fluorite-type LaH2 in Fm-3m, (110) surface, 5.9 Å film by r²SCAN → density of states within about 0.2 eV of the Fermi level 0.368 states/eV per atom
MgBC in P-6m2, no. 187, (11-20) slab, thickness t = 4.3 Å by PBE+D3(BJ) → density of states within about 0.2 eV of the Fermi level 0.161 states/eV per atom
Co2NiSi6 in P-3m1, (10-10) surface, 9.8 Å film by PBEsol → density of states within about 0.2 eV of the Fermi level 0.380 states/eV per atom
PbGe3 in P3m1, no. 156, (11-20) slab, thickness t = 6.3 Å by PBEsol → density of states within about 0.2 eV of the Fermi level 0.469 states/eV per atom
Al3Ag in Pm-3m, no. 221, (111) slab, thickness t = 7.0 Å by revPBE → density of states within about 0.2 eV of the Fermi level 0.371 states/eV per atom
CoNiSi2, (010) surface slab, ~12 Å thick, indexed on the ordered crystal's axes, outermost Co replaced by Ir by PBEsol → density of states within about 0.2 eV of the Fermi level 0.433 states/eV per atom
FeTi2S2Se2 in C2/m, no. 12, (001) slab, thickness t = 10.5 Å by PBE (remark: doubtful) → density of states within about 0.2 eV of the Fermi level 0.523 states/eV per atom
α-ThSi2-type LaSi2, (100) slab, thickness t = 6.4 Å by PBEsol → density of states within about 0.2 eV of the Fermi level 0.649 states/eV per atom
CuS2 in Pnnm, (100) surface, 11.8 Å film by PBEsol → density of states within about 0.2 eV of the Fermi level 0.454 states/eV per atom
PdTaNbS6 in Cm, no. 8 by LDA → density of states within about 0.2 eV of the Fermi level 0.155 states/eV per atom
W2Ta in P-3m1, no. 164, (10-10) slab, thickness t = 7.9 Å by PBEsol → density of states within about 0.2 eV of the Fermi level 0.980 states/eV per atom
YCl in R-3m, no. 166, two-dimensional (2D) nanosheet, 2-layer slab by PBE → density of states within about 0.2 eV of the Fermi level 1.592 states/eV per atom
PtPI in P3m1, no. 156, two-dimensional (2D) nanosheet, 4-layer slab by PW91 → density of states within about 0.2 eV of the Fermi level 0.374 states/eV per atom
AgCuIn4 in I422, no. 97, (100) slab, thickness t = 6.8 Å by PBE+D3(BJ) (remark: doubtful) → density of states within about 0.2 eV of the Fermi level 0.402 states/eV per atom
Fe2Ni in P-3m1, (10-10) surface, 14.0 Å film by PBE → density of states within about 0.2 eV of the Fermi level 1.093 states/eV per atom, spin polarisation near the Fermi level -65.85 %, largest spin moment on one atom 2.827 μB
WMoSi4 in C2/m, (100) surface, 7.9 Å film by PBE → density of states within about 0.2 eV of the Fermi level 0.549 states/eV per atom
Fe3Ni2 in Fmmm, no. 69, (010) slab, thickness t = 5.7 Å by PBE → density of states within about 0.2 eV of the Fermi level 1.154 states/eV per atom, spin polarisation near the Fermi level -70.85 %, largest spin moment on one atom 2.866 μB
SiO2, (110) surface slab, thickness ~12 Å, Se replacing the outermost O atoms by r²SCAN (remark: doubtful) → density of states within about 0.2 eV of the Fermi level 0.091 states/eV per atom
Mo, (110) surface slab, thickness ≈ 9 Å by PBE → density of states within about 0.2 eV of the Fermi level 0.980 states/eV per atom
PtNiSi2 in Pmn21, no. 31, (100) slab, thickness t = 3.5 Å by r²SCAN+rVV10 (remark: doubtful) → density of states within about 0.2 eV of the Fermi level 0.517 states/eV per atom
NbWO4 in Cmmm, no. 65, (010) slab, thickness t = 7.0 Å by LDA → density of states within about 0.2 eV of the Fermi level 0.482 states/eV per atom
ordered W0.5Mo0.5Te2 in Pmn21, no. 31, two-dimensional (2D) nanosheet, 2-layer slab by r²SCAN → density of states within about 0.2 eV of the Fermi level 0.181 states/eV per atom
V2AlC MAX phase in P63/mmc, no. 194 by PBE → density of states within about 0.2 eV of the Fermi level 0.580 states/eV per atom
Ag2Ni3Sn2 in Cm, no. 8, (010) slab, thickness t = 10.0 Å by LDA → density of states within about 0.2 eV of the Fermi level 0.668 states/eV per atom